Relaxed structures from a DFT study of CH3NCH adsorbed on Al/Cu-terminated η2-CuAl(001) (axes b < c < a)

They can include metastable forms and reference structures, such as a clean host or a free molecule. Learned potentials proposed many of the starting structures, and made any amorphous part.

A slab (Al60C2Cu55H4N), relaxed in rev-vdW-DF2 with the first 80 atoms held:
122
Lattice="11.861 0 0 -5.7262 10.3872 0 0 0 27.5" pbc="T T F"
Al 3.222 1.439 6
Cu 5.719 1.651 6.026
Al -0.295 3.516 6
Cu 2.202 3.728 6.026
Al 8.048 5.594 6
Cu -1.315 5.806 6.026
Al 4.531 7.671 6
Cu 7.028 7.883 6.026
Al 1.013 9.749 6
Cu 3.511 9.961 6.026
Al 8.217 1.863 6.053
Al 4.699 3.94 6.053
Al 1.182 6.018 6.053
Al -2.335 8.095 6.053
Al 6.008 10.173 6.053
Cu 1.074 1.818 7.314
Cu 9.417 3.895 7.314
Cu 5.9 5.973 7.314
Cu 2.382 8.05 7.314
Cu -1.135 10.128 7.314
Cu 10.333 1.429 7.399
Cu 6.815 3.507 7.399
Cu 3.298 5.584 7.399
Cu -0.219 7.662 7.399
Cu -3.737 9.739 7.399
Al 5.745 1.694 8.638
Al 2.228 3.772 8.638
Al -1.29 5.849 8.638
Al 7.054 7.926 8.638
Al 3.536 10.004 8.638
Al 2.954 0.985 8.86
Al -0.563 3.063 8.86
Al 7.78 5.14 8.86
Al 4.263 7.217 8.86
Al 0.745 9.295 8.86
Al 0.163 0.276 9.083
Al 8.507 2.353 9.083
Al 4.989 4.431 9.083
Al 1.472 6.508 9.083
Al -2.046 8.586 9.083
Cu 7.436 0.541 10.321
Cu 3.919 2.618 10.321
Cu 0.401 4.696 10.321
Cu -3.116 6.773 10.321
Cu 5.227 8.851 10.321
Cu 4.834 0.152 10.406
Cu 1.317 2.229 10.406
Cu -2.201 4.307 10.406
Cu 6.143 6.384 10.406
Cu 2.625 8.462 10.406
Al 9.552 0.107 11.668
Cu 0.189 0.319 11.694
Al 2.686 0.531 11.72
Al 6.035 2.185 11.668
Cu 8.532 2.397 11.694
Al -0.832 2.608 11.72
Al 2.517 4.262 11.668
Cu 5.015 4.474 11.694
Al 7.512 4.686 11.72
Al -1 6.34 11.668
Cu 1.497 6.551 11.694
Al 3.995 6.763 11.72
Al -4.518 8.417 11.668
Cu -2.02 8.629 11.694
Al 0.477 8.841 11.72
Cu 7.404 0.486 12.982
Cu 3.886 2.564 12.982
Cu 0.369 4.641 12.982
Cu -3.148 6.718 12.982
Cu 5.195 8.796 12.982
Cu 4.802 0.097 13.067
Cu 1.284 2.175 13.067
Cu -2.233 4.252 13.067
Cu 6.111 6.33 13.067
Cu 2.593 8.407 13.067
Al 0.214 0.362 14.305
Al 8.557 2.44 14.305
Al 5.04 4.517 14.305
Al 1.523 6.595 14.305
Al -1.995 8.672 14.305
Al 5.79 1.762 14.535
Al 2.291 3.84 14.517
Al 7.099 7.995 14.525
Al 3.575 10.066 14.536
Al -1.297 5.89 14.574
Al -0.517 3.072 14.728
Al 0.776 9.351 14.731
Al 2.984 1.032 14.756
Al 7.773 5.205 14.754
Al 4.286 7.259 14.762
Cu 0.623 5.095 16.026
Cu -0.274 7.527 15.993
Cu 10.242 1.292 16.074
Cu 6.751 3.37 16.082
Cu 3.169 5.46 16.116
Cu -3.824 9.598 16.069
Cu 7.707 0.985 16.187
Cu 4.18 3.058 16.175
Cu -2.832 7.208 16.212
Cu 5.465 9.273 16.179
Al 0.579 0.995 17.109
Al 8.975 3.129 17.136
Al 5.415 5.147 17.11
Al -1.62 9.278 17.113
Cu -0.46 3.226 17.228
Cu 0.822 9.439 17.219
Cu 3.043 1.139 17.253
Al 5.518 1.298 17.298
Al 1.987 3.408 17.284
Cu 7.912 5.312 17.265
Cu 4.303 7.344 17.274
Al 6.814 7.532 17.297
Al 3.246 9.528 17.273
Al 1.726 7.071 17.441
Al -1.39 5.593 17.545
C -0.304 6.037 19.197
N 0.904 6.532 19.166
H -0.665 5.765 20.21
H 2.558 5.967 20.339
C 1.702 6.66 20.388
H 2.103 7.682 20.464
H 1.098 6.431 21.278

A slab (Al60C2Cu55H4N), relaxed in rev-vdW-DF2 with the first 80 atoms held:
122
Lattice="11.861 0 0 -5.7262 10.3872 0 0 0 27.5" pbc="T T F"
Al 3.222 1.439 6
Cu 5.719 1.651 6.026
Al -0.295 3.516 6
Cu 2.202 3.728 6.026
Al 8.048 5.594 6
Cu -1.315 5.806 6.026
Al 4.531 7.671 6
Cu 7.028 7.883 6.026
Al 1.013 9.749 6
Cu 3.511 9.961 6.026
Al 8.217 1.863 6.053
Al 4.699 3.94 6.053
Al 1.182 6.018 6.053
Al -2.335 8.095 6.053
Al 6.008 10.173 6.053
Cu 1.074 1.818 7.314
Cu 9.417 3.895 7.314
Cu 5.9 5.973 7.314
Cu 2.382 8.05 7.314
Cu -1.135 10.128 7.314
Cu 10.333 1.429 7.399
Cu 6.815 3.507 7.399
Cu 3.298 5.584 7.399
Cu -0.219 7.662 7.399
Cu -3.737 9.739 7.399
Al 5.745 1.694 8.638
Al 2.228 3.772 8.638
Al -1.29 5.849 8.638
Al 7.054 7.926 8.638
Al 3.536 10.004 8.638
Al 2.954 0.985 8.86
Al -0.563 3.063 8.86
Al 7.78 5.14 8.86
Al 4.263 7.217 8.86
Al 0.745 9.295 8.86
Al 0.163 0.276 9.083
Al 8.507 2.353 9.083
Al 4.989 4.431 9.083
Al 1.472 6.508 9.083
Al -2.046 8.586 9.083
Cu 7.436 0.541 10.321
Cu 3.919 2.618 10.321
Cu 0.401 4.696 10.321
Cu -3.116 6.773 10.321
Cu 5.227 8.851 10.321
Cu 4.834 0.152 10.406
Cu 1.317 2.229 10.406
Cu -2.201 4.307 10.406
Cu 6.143 6.384 10.406
Cu 2.625 8.462 10.406
Al 9.552 0.107 11.668
Cu 0.189 0.319 11.694
Al 2.686 0.531 11.72
Al 6.035 2.185 11.668
Cu 8.532 2.397 11.694
Al -0.832 2.608 11.72
Al 2.517 4.262 11.668
Cu 5.015 4.474 11.694
Al 7.512 4.686 11.72
Al -1 6.34 11.668
Cu 1.497 6.551 11.694
Al 3.995 6.763 11.72
Al -4.518 8.417 11.668
Cu -2.02 8.629 11.694
Al 0.477 8.841 11.72
Cu 7.404 0.486 12.982
Cu 3.886 2.564 12.982
Cu 0.369 4.641 12.982
Cu -3.148 6.718 12.982
Cu 5.195 8.796 12.982
Cu 4.802 0.097 13.067
Cu 1.284 2.175 13.067
Cu -2.233 4.252 13.067
Cu 6.111 6.33 13.067
Cu 2.593 8.407 13.067
Al 0.214 0.362 14.305
Al 8.557 2.44 14.305
Al 5.04 4.517 14.305
Al 1.523 6.595 14.305
Al -1.995 8.672 14.305
Al 5.792 1.784 14.526
Al 2.267 3.845 14.539
Al -1.244 5.925 14.528
Al 7.125 7.911 14.555
Al 3.479 10.047 14.589
Al 2.994 1.058 14.74
Al 4.258 7.216 14.73
Al -0.529 3.103 14.771
Al 7.85 5.174 14.783
Al 0.711 9.364 14.756
Cu 5.42 9.175 15.785
Cu -3.802 9.614 15.94
Cu 10.277 1.241 16.078
Cu 6.71 3.401 16.099
Cu 3.215 5.448 16.089
Cu -0.291 7.506 16.083
Cu 7.696 1.007 16.221
Cu 4.153 3.045 16.192
Cu 0.655 5.096 16.205
Cu -2.868 7.249 16.255
Al 8.917 3.089 17.106
Al 5.411 5.217 17.141
Al 1.932 7.264 17.114
Al -1.618 9.296 17.11
Cu 2.972 1.082 17.252
Al 5.486 1.288 17.296
Cu -0.483 3.104 17.295
Al 1.939 3.271 17.277
Al -1.526 5.434 17.295
Cu 7.83 5.397 17.307
Cu 4.392 7.415 17.28
Cu 0.889 9.453 17.263
Al 0.432 0.556 17.438
Al 6.827 7.854 17.502
Al 3.39 9.765 17.544
C 4.786 8.923 18.678
N 6.222 9.366 18.682
H 4.507 8.53 19.669
C -5.109 9.537 20.048
H -4.046 9.824 19.996
H 6.666 8.6 20.624
H -5.663 10.325 20.587

A slab (Al60C2Cu55H4N), relaxed in rev-vdW-DF2 with the first 80 atoms held:
122
Lattice="11.861 0 0 -5.7262 10.3872 0 0 0 27.5" pbc="T T F"
Al 3.222 1.439 6
Cu 5.719 1.651 6.026
Al -0.295 3.516 6
Cu 2.202 3.728 6.026
Al 8.048 5.594 6
Cu -1.315 5.806 6.026
Al 4.531 7.671 6
Cu 7.028 7.883 6.026
Al 1.013 9.749 6
Cu 3.511 9.961 6.026
Al 8.217 1.863 6.053
Al 4.699 3.94 6.053
Al 1.182 6.018 6.053
Al -2.335 8.095 6.053
Al 6.008 10.173 6.053
Cu 1.074 1.818 7.314
Cu 9.417 3.895 7.314
Cu 5.9 5.973 7.314
Cu 2.382 8.05 7.314
Cu -1.135 10.128 7.314
Cu 10.333 1.429 7.399
Cu 6.815 3.507 7.399
Cu 3.298 5.584 7.399
Cu -0.219 7.662 7.399
Cu -3.737 9.739 7.399
Al 5.745 1.694 8.638
Al 2.228 3.772 8.638
Al -1.29 5.849 8.638
Al 7.054 7.926 8.638
Al 3.536 10.004 8.638
Al 2.954 0.985 8.86
Al -0.563 3.063 8.86
Al 7.78 5.14 8.86
Al 4.263 7.217 8.86
Al 0.745 9.295 8.86
Al 0.163 0.276 9.083
Al 8.507 2.353 9.083
Al 4.989 4.431 9.083
Al 1.472 6.508 9.083
Al -2.046 8.586 9.083
Cu 7.436 0.541 10.321
Cu 3.919 2.618 10.321
Cu 0.401 4.696 10.321
Cu -3.116 6.773 10.321
Cu 5.227 8.851 10.321
Cu 4.834 0.152 10.406
Cu 1.317 2.229 10.406
Cu -2.201 4.307 10.406
Cu 6.143 6.384 10.406
Cu 2.625 8.462 10.406
Al 9.552 0.107 11.668
Cu 0.189 0.319 11.694
Al 2.686 0.531 11.72
Al 6.035 2.185 11.668
Cu 8.532 2.397 11.694
Al -0.832 2.608 11.72
Al 2.517 4.262 11.668
Cu 5.015 4.474 11.694
Al 7.512 4.686 11.72
Al -1 6.34 11.668
Cu 1.497 6.551 11.694
Al 3.995 6.763 11.72
Al -4.518 8.417 11.668
Cu -2.02 8.629 11.694
Al 0.477 8.841 11.72
Cu 7.404 0.486 12.982
Cu 3.886 2.564 12.982
Cu 0.369 4.641 12.982
Cu -3.148 6.718 12.982
Cu 5.195 8.796 12.982
Cu 4.802 0.097 13.067
Cu 1.284 2.175 13.067
Cu -2.233 4.252 13.067
Cu 6.111 6.33 13.067
Cu 2.593 8.407 13.067
Al 0.214 0.362 14.305
Al 8.557 2.44 14.305
Al 5.04 4.517 14.305
Al 1.523 6.595 14.305
Al -1.995 8.672 14.305
Al 5.799 1.775 14.525
Al 2.311 3.778 14.541
Al 7.094 7.998 14.525
Al 3.575 10.066 14.534
Al -1.341 5.896 14.575
Al -0.556 3.052 14.734
Al 0.788 9.364 14.738
Al 3.022 1.004 14.761
Al 7.763 5.213 14.767
Al 4.279 7.262 14.766
Cu 0.593 5.012 15.792
Cu -0.294 7.551 15.934
Cu 10.235 1.271 16.087
Cu 6.764 3.36 16.092
Cu 3.152 5.446 16.077
Cu -3.829 9.596 16.065
Cu 7.689 0.953 16.197
Cu 4.188 3.063 16.212
Cu -2.836 7.218 16.234
Cu 5.453 9.26 16.189
Al 0.591 1.006 17.097
Al 8.987 3.116 17.142
Al 5.411 5.136 17.107
Al -1.639 9.284 17.124
Cu -0.458 3.232 17.248
Cu 3.009 1.185 17.27
Al 5.502 1.266 17.295
Cu 7.939 5.308 17.28
Cu 4.266 7.308 17.28
Al 6.798 7.521 17.295
Cu 0.812 9.356 17.252
Al 3.228 9.496 17.265
Al 2.025 3.52 17.44
Al -1.294 5.662 17.533
Al 1.573 6.86 17.52
C 0.411 5.64 18.719
N 0.814 4.208 18.756
H 0.289 6.026 19.749
H 1.014 2.554 20.059
C 0.724 3.616 20.095
H -0.306 3.687 20.485
H 1.396 4.138 20.801
